First-principles data

Q: What does DFT-r2SCAN give for Ta2NbP3 (P3m1)?
A: The heat of formation is -0.2 eV atom⁻¹.

Q: What does DFT-PBEsol give for LiBSiO$_{4}$ (I-4, No. 82)?
A: The heat of formation is -2.7 eV atom⁻¹.

Task: estimate the DFT-PBE result for BaPbTi$_{2}$O$_{6}$ (P4mm, No. 99).
Answer: heat of formation -2.7 eV atom⁻¹

Q: What does PBE+D3(BJ) give for Zn$_{4}$S$_{3}$Se (P3m1, No. 156) (remark: doubtful: it includes the strain energy of another functional's geometry)?
A: The heat of formation is -0.8 eV atom⁻¹.

Task: estimate the DFT (LDA) result for Fe2GeSi (P-6m2) (remark: doubtful: it includes the strain energy of another functional's geometry).
Answer: heat of formation -0.4 eV atom⁻¹

Task: estimate the DFT-PBEsol result for Al2SbAs (P-4m2).
Answer: heat of formation -0.2 eV atom⁻¹

Task: estimate the DFT-PBEsol result for CuScOS (R3m, No. 160).
Answer: heat of formation -1.8 eV atom⁻¹

Task: estimate the DFT-PBEsol result for RbBr2I (P4/mmm).
Answer: heat of formation -0.9 eV atom⁻¹

Task: estimate the PET-OMAD-S (machine-learned potential) result for Mg$_{4}$NSbBr$_{2}$ (I-4m2, No. 119).
Answer: heat of formation -0.7 eV atom⁻¹

Q: What does DFT-PBE give for NbTa$_{3}$Si$_{4}$ (Pmmm, No. 47)?
A: The heat of formation is -0.3 eV atom⁻¹.

Q: What does PET-OMat-S (machine-learned potential) give for TaReS$_{4}$ (P-6m2, No. 187) (remark: doubtful: it includes the strain energy of another functional's geometry)?
A: The heat of formation is -0.6 eV atom⁻¹.

Q: What does DFT-PBE give for Hf$_{2}$ZrNb$_{3}$N$_{6}$ (P3m1, No. 156) (remark: doubtful: it includes the strain energy of another functional's geometry)?
A: The heat of formation is -1.5 eV atom⁻¹.

Task: estimate the MACE-MPA-0 (machine-learned potential) result for Pb2SnTiO6 (P4/mmm).
Answer: heat of formation -2.0 eV atom⁻¹

Q: What does rSCAN give for MgLa$_{2}$O$_{4}$ (I4/mmm, No. 139) (remark: doubtful: it includes the strain energy of another functional's geometry)?
A: The heat of formation is -3.5 eV atom⁻¹.

Q: What does DFT-PBE give for TiTaSe$_{2}$Te$_{2}$ (P-6m2, No. 187) (remark: doubtful: it includes the strain energy of another functional's geometry)?
A: The heat of formation is -0.7 eV atom⁻¹.

Task: estimate the DFT-PBEsol result for Sn$_{2}$PbSiGe$_{4}$ (Pm, No. 6).
Answer: heat of formation 0.1 eV atom⁻¹